DFT results

YCuNiB2C [I-4m2] | LDA | E_f -0.43 eV atom⁻¹
Ti3NiRh2 [P4/mmm] | vdW-DF-cx (remark: doubtful: it includes the strain energy of another functional's geometry) | E_f -0.64 eV atom⁻¹
La3PAs2 [Immm] | PET-OMAD-S (machine-learned potential) | E_f -1.40 eV atom⁻¹
LaIrSiO [P4/nmm] | HSE06 | E_f -2.00 eV atom⁻¹
Ca4As2HBr [R-3m] | PET-OMAD-S (machine-learned potential) | E_f -1.22 eV atom⁻¹
Mg3SnO [Pm-3m] | PBEsol | E_f -1.12 eV atom⁻¹
Ba2ZrTiN4 [I-4] | LDA (remark: doubtful: it includes the strain energy of another functional's geometry) | E_f -1.52 eV atom⁻¹
WRh3 [Pm-3m] | HSE06 (remark: doubtful: it includes the strain energy of another functional's geometry) | E_f -0.30 eV atom⁻¹
La3HF2Cl6 [Cm] | rVV10 | E_f -2.81 eV atom⁻¹
Hf5ZrGa3N3 [Cm] | GAM | E_f -0.80 eV atom⁻¹
Cd2Sn2AsSb3 [C2] | r2SCAN+rVV10 | E_f -0.07 eV atom⁻¹
CaMoSe4 [I4_1/a] | PBEsol | E_f -0.64 eV atom⁻¹
Hf2CSe [P63/mmc] | HSE06 (remark: doubtful: it includes the strain energy of another functional's geometry) | E_f -1.31 eV atom⁻¹
Mg2PbS3 [P-3m1] | PET-MAD-S 1.6 (machine-learned potential) | E_f -1.33 eV atom⁻¹
BaCaZnBiAs [Cmc2_1] | PBEsol | E_f -0.86 eV atom⁻¹
InGa3Te3Se [P3m1] | LDA | E_f -0.37 eV atom⁻¹
YNiZn4 [P-6m2] | MACE-MPA-0 (machine-learned potential) | E_f -0.36 eV atom⁻¹
SrNiO3 [P6_3mc] | PBEsol | E_f -1.76 eV atom⁻¹
Ag2CdHfSe2Te2 [Fmm2] | r2SCAN+rVV10 | E_f -0.52 eV atom⁻¹
LaInCu2O4 [P-3m1] | r²SCAN | E_f -1.85 eV atom⁻¹
CsGeFBr2 [P2_1/m] | PBEsol | E_f -1.65 eV atom⁻¹
WRu3In2 [P4/mmm] | PET-OMat-S (machine-learned potential) | E_f 0.05 eV atom⁻¹
Ta5Ru [P4/mmm] | PBEsol | E_f -0.18 eV atom⁻¹
Cd3Sc3As3Se2S [Cm] | PBEsol (remark: doubtful: it relaxed to a cell whose proportions differ from the given one's by over 8%) | E_f -0.74 eV atom⁻¹